DFT results

compound  system  method  remark  result
aqueous cleavage of the Hf-N bond of Hf(NH2)3-NHHf(NH2)3 (a cluster model of a nitrogen-rich nitride of Hf) by HCl  3 further explicit waters, etchant at 1 mol/L, its parts already together, a path on which the metal first binds the new group  r2SCAN-D4/SMD//B3LYP-D4  this method missed its lab check; no saddle was found, so a constrained structure stands in for it; includes the metal's uptake of water; the metal may hold too few waters; forms with a further bridge, which can be much lower, were left out  ΔG(isolated reactants → transition state 2) for cleavage of the Hf–N bond at 25 °C -396.1 kJ mol⁻¹
amorphous MoO3 with 4.1 OH per nm² (a model of molybdenum's native oxide)  reaction OH* + BuPO3H2 → O2P(OH)Bu* + H2O (BuPO3H2 = butylphosphonic acid), 1.46 nm² cell, gas at 10 Pa  transition-state theory on rev-vdW-DF2//r2SCAN+rVV10  this method missed its lab check on sticking probabilities; a higher saddle may lie on the way; no saddle was found; one patch of a glass that a learned potential made; the path is probably at a poor site  log10 of the net rate per site in s⁻¹ at 150 °C, for this reaction in the absence of competing ones -0.8; log10 of the net rate per site in s⁻¹ at 250 °C, for this reaction in the absence of competing ones 1.8; log10 of the net rate per site in s⁻¹ at 350 °C, for this reaction in the absence of competing ones 1.7; log10 of the net rate per site in s⁻¹ at 450 °C, for this reaction in the absence of competing ones 1.4